Computed values

Formula & System & Method & Remark & Result \\
\hline
melt-quenched amorphous InGaZnO$_4$ (quench rate 270 K/ps) & In atom (neighbours O at 2.11, 2.13, 2.16, 2.17, 2.30 and 2.35 Å; nearest metal Zn at 3.06 Å; 4.73 Å from the defect) at an O vacancy holding one H (charge 0; as H on metal; the missing O was bonded to 2 In and 1 Ga; nearest metals Ga at 1.7 Å, In at 2.3 Å, In at 3.3 Å, Ga at 3.5 Å and Zn at 3.7 Å) & LAK on r²SCAN geometries & a learned potential made the glass; this form is never the stable one in HSE06 & net s spin on the atom (in its PAW sphere) 0.002 electrons; net p spin on the atom (in its PAW sphere) 0.002 electrons; net d spin on the atom (in its PAW sphere) 0.001 electrons \\
amorphous Ga-Zn mixed oxide with a molar Ga-to-Zn ratio of 2:1 & O atom (neighbours Ga at 1.85 Å (which has 4 O), Zn at 1.91 Å (4 O), Ga at 1.92 Å (5 O); 2.63 Å from the defect) at an O vacancy (charge +1; the missing O was bonded to 3 Ga; nearest metals Ga at 1.9 Å, Ga at 2.1 Å, Ga at 2.4 Å, Ga at 2.8 Å and Zn at 3.1 Å) & LAK on r²SCAN geometries & a learned potential made the glass; this form is never the stable one in HSE06 & net s spin on the atom (in its PAW sphere) 0.005 electrons; net p spin on the atom (in its PAW sphere) 0.065 electrons \\
amorphous indium gallium zinc oxide with an atomic ratio of In:Ga:Zn = 3:1:2 & O atom (neighbours Zn at 2.01 Å (which has 4 O), Zn at 2.04 Å (4 O), In at 2.12 Å (5 O), In at 2.26 Å (6 O); H at 2.17 Å; 2.17 Å from the defect) at interstitial H (charge 0; as H on metal; nearest metals Zn at 1.8 Å, In at 2.3 Å, In at 2.8 Å, Zn at 3.0 Å and Ga at 3.1 Å) & HSE06 on r²SCAN geometries & a learned potential made the glass; the structure isn't a minimum in HSE06; this form is never the stable one in HSE06 & net s spin on the atom (in its PAW sphere) 0.008 electrons; net p spin on the atom (in its PAW sphere) 0.146 electrons \\
amorphous Ga-Zn oxide (Ga:Zn = 1:2) & O atom (neighbours Ga at 1.85 Å (which has 3 O), Ga at 1.97 Å (6 O), Zn at 2.02 Å (4 O), Zn at 2.12 Å (4 O); 3.33 Å from the defect) at an O vacancy holding one H (charge 0; as H on metal; the missing O was bonded to 2 Ga and 1 Zn; nearest metals Zn at 1.9 Å, Ga at 2.0 Å, Ga at 2.0 Å, Zn at 2.5 Å and Ga at 3.3 Å) & HSE06 on r²SCAN geometries & a learned potential made the glass; it may ionize in a larger cell; this form is never the stable one in HSE06 & net s spin on the atom (in its PAW sphere) 0.005 electrons; net p spin on the atom (in its PAW sphere) 0.044 electrons \\
amorphous In-Zn mixed oxide with a molar In-to-Zn ratio of 1:5 & Zn atom (neighbours O at 2.01, 2.02, 2.04, 2.10 and 2.21 Å; nearest metal Zn at 2.89 Å; 2.58 Å from the defect) at interstitial H (charge 0; as H on metal; nearest metals Zn at 1.7 Å, Zn at 2.2 Å, Zn at 2.6 Å, In at 2.6 Å and Zn at 2.6 Å) & r²SCAN & a learned potential made the glass; this form is never the stable one in HSE06 & net s spin on the atom (in its PAW sphere) -0.002 electrons; net p spin on the atom (in its PAW sphere) -0.002 electrons; net d spin on the atom (in its PAW sphere) 0.000 electrons \\
amorphous Ga-Zn mixed oxide with a molar Ga-to-Zn ratio of 5:1 & Ga atom (neighbours O at 1.78, 1.84, 1.90 and 1.91 Å; nearest metal Ga at 2.92 Å; 4.43 Å from the defect) at an O vacancy (charge +1; the missing O was bonded to 3 Ga; nearest metals Ga at 1.5 Å, Ga at 1.9 Å, Ga at 2.2 Å, Ga at 3.2 Å and Ga at 3.6 Å) & HSE06 on r²SCAN geometries & a learned potential made the glass; this form is never the stable one in HSE06 & net s spin on the atom (in its PAW sphere) 0.001 electrons; net p spin on the atom (in its PAW sphere) 0.002 electrons; net d spin on the atom (in its PAW sphere) 0.001 electrons \\
amorphous indium gallium zinc oxide with an atomic ratio of In:Ga:Zn = 4:1:1 & In atom (neighbours O at 2.07, 2.11, 2.13, 2.17, 2.19 and 2.47 Å; nearest metal In at 3.23 Å; 5.08 Å from the defect) at an O vacancy holding one H (charge 0; as H on metal; the missing O was bonded to 3 In and 1 Zn; nearest metals In at 1.9 Å, Ga at 1.9 Å, In at 2.5 Å, In at 3.0 Å and Zn at 3.0 Å) & LAK on r²SCAN geometries & a learned potential made the glass; the structure isn't a minimum in HSE06; it may ionize in a larger cell; this form is never the stable one in HSE06 & net s spin on the atom (in its PAW sphere) 0.001 electrons; net p spin on the atom (in its PAW sphere) 0.000 electrons; net d spin on the atom (in its PAW sphere) 0.000 electrons \\
amorphous indium gallium zinc oxide with an atomic ratio of In:Ga:Zn = 10:1:1 & In atom (neighbours O at 2.17, 2.18, 2.18, 2.23, 2.25 and 2.27 Å; nearest metal In at 3.08 Å; 4.69 Å from the defect) at an O vacancy (charge +1; the missing O was bonded to 3 In; nearest metals In at 2.0 Å, In at 2.2 Å, In at 2.3 Å, In at 3.1 Å and In at 3.6 Å) & r²SCAN & a learned potential made the glass; it may ionize in a larger cell; this form is never the stable one in HSE06 & net s spin on the atom (in its PAW sphere) 0.005 electrons; net p spin on the atom (in its PAW sphere) 0.001 electrons; net d spin on the atom (in its PAW sphere) 0.000 electrons \\
amorphous In-Ga-Zn oxide (In:Ga:Zn = 4:2:3) & In atom (neighbours O at 2.09, 2.12, 2.21, 2.23 and 2.26 Å; H at 2.04 Å; nearest metal Ga at 3.01 Å; 2.04 Å from the defect) at interstitial H (charge 0; as H on metal; nearest metals Zn at 1.8 Å, In at 2.0 Å, Zn at 3.1 Å, In at 3.1 Å and Zn at 3.1 Å) & LAK on r²SCAN geometries & a learned potential made the glass; the structure isn't a minimum in HSE06; this form is never the stable one in HSE06 & net s spin on the atom (in its PAW sphere) -0.001 electrons; net p spin on the atom (in its PAW sphere) 0.015 electrons; net d spin on the atom (in its PAW sphere) 0.015 electrons \\
amorphous In-Ga-Zn oxide (In:Ga:Zn = 5:1:6) & H atom (neighbours Zn at 1.71 Å (which has 3 O), Zn at 1.85 Å (3 O), Zn at 1.96 Å (4 O); nearest O at 2.57 and 2.59 Å; H at 1.96 Å) at an O vacancy holding two H (charge +1; as two H on metals; the missing O was bonded to 4 Zn; nearest metals Zn at 1.8 Å, Zn at 1.9 Å, Zn at 1.9 Å, Zn at 2.1 Å and Ga at 3.5 Å) & r²SCAN & a learned potential made the glass; the structure isn't a minimum in HSE06; this form is never the stable one in HSE06 & net s spin on the atom (in its PAW sphere) 0.100 electrons \\
amorphous indium gallium zinc oxide with an atomic ratio of In:Ga:Zn = 1:4:1 & In atom (neighbours O at 2.11, 2.11, 2.17, 2.19, 2.26 and 2.57 Å; nearest metal Ga at 3.29 Å; 5.13 Å from the defect) at an O vacancy (charge +1; the missing O was bonded to 1 Ga and 2 Zn; nearest metals Ga at 1.8 Å, Zn at 2.0 Å, Zn at 2.3 Å, Ga at 3.2 Å and Ga at 3.5 Å) & LAK on r²SCAN geometries & a learned potential made the glass; this form is never the stable one in HSE06 & net s spin on the atom (in its PAW sphere) 0.003 electrons; net p spin on the atom (in its PAW sphere) 0.002 electrons; net d spin on the atom (in its PAW sphere) 0.000 electrons \\
amorphous indium gallium zinc oxide with an atomic ratio of In:Ga:Zn = 2:1:1 & H atom (neighbours Zn at 1.63 Å (which has 3 O), In at 2.09 Å (5 O); nearest O at 2.24 and 2.50 Å; H at 1.94 Å) with the most spin in its sphere at an O vacancy holding two H (charge +1; as two H on metals; the missing O was bonded to 1 In, 1 Ga and 1 Zn; nearest metals Zn at 1.7 Å, Ga at 2.0 Å, In at 2.3 Å, Ga at 2.8 Å and Zn at 3.6 Å) & HSE06 on r²SCAN geometries & a learned potential made the glass; the structure isn't a minimum in HSE06; this form is never the stable one in HSE06 & net s spin on the atom (in its PAW sphere) 0.184 electrons \\